DFT results

Task: estimate the DFT (LDA) result for Cd$_2$Sn$_2$AsP$_3$ (#5).
Answer: min. optical phonon freq. at Γ (imag. as negative) 54.30 cm-1

Task: estimate the DFT-r2SCAN result for Al$_5$C$_3$N (#186) (under biaxial strain of +3% in the (10$\bar{1}$0) plane, other dimensions fixed).
Answer: min. optical phonon freq. at Γ (imag. as negative) 80.52 cm-1, direction-averaged optical dielectric constant 6.697 and directionally averaged long-wavelength refractive index 2.588

Task: estimate the DFT-HSE06 result for Zr$_2$N$_2$Se (#194).
Answer: min. optical phonon freq. at Γ (imag. as negative) 72.61 cm-1

Q: What does DFT-r2SCAN give for Zn$_2$SnSe$_4$ (#82)?
A: The min. optical phonon freq. at Γ (imag. as negative) is 71.77 cm-1.

Q: What does DFT-PBEsol give for AgCuV2O4 (P-6m2)?
A: The min. optical phonon freq. at Γ (imag. as negative) is 39.24 cm-1.

Q: What does SevenNet-0 (machine-learned potential) give for Nd$_2$BiO$_2$ (#139)?
A: The min. optical phonon freq. at Γ (imag. as negative) is 47.94 cm-1.

Task: estimate the DFT-PBEsol result for Al$_6$P$_2$As$_3$Sb (#156).
Answer: min. optical phonon freq. at Γ (imag. as negative) 39.30 cm-1, lattice thermal conductivity at room temperature, averaged over x, y and z 24.24 W m-1 K-1, in-plane (⊥ c) lattice thermal conductivity at room temperature 30.24 W m-1 K-1 and isotopically pure lattice thermal conductivity κ$_{pure}$ at room temperature, averaged over x, y and z 24.34 W m-1 K-1

Q: What does DFT-r2SCAN give for Ba2SrMg2Bi4 (C2/m)?
A: The min. optical phonon freq. at Γ (imag. as negative) is 46.31 cm-1.